Computed values

When Hf<sub>2</sub>BiAs (space group P6<sub>3</sub>/mmc) is calculated with r2SCAN, the formation energy is -0.73 eV per atom.

We ran r2SCAN on V12MoGe3 (space group Pmmm) and found that its formation energy is -0.29 eV per atom.

We ran r2SCAN on Zr2ZnIn (space group P4/mmm) and found that its formation energy is -0.35 eV per atom.

When Nb<sub>2</sub>Rh<sub>9</sub>Ga (space group P4/mmm) is calculated with r2SCAN, the formation energy is -0.50 eV per atom.

We ran r²SCAN+rVV10 on Cs<sub>3</sub>Hg<sub>2</sub>PaSe<sub>6</sub> (space group C2/m) and found that its formation energy is -1.13 eV per atom.

We ran r2SCAN on GeO2 (space group Pbcn) and found that its formation energy is -1.80 eV per atom. In experiments on GeO2 (hexagonal, P3121), the formation enthalpy is -551 kJ/mol (298 K).

When BaCa<sub>2</sub>Zn<sub>2</sub>Ge<sub>2</sub> (space group R-3m) is calculated with r2SCAN, the formation energy is -0.48 eV per atom.

When NaCuF3 (space group P21/c) is calculated with r2SCAN, the formation energy is -2.31 eV per atom.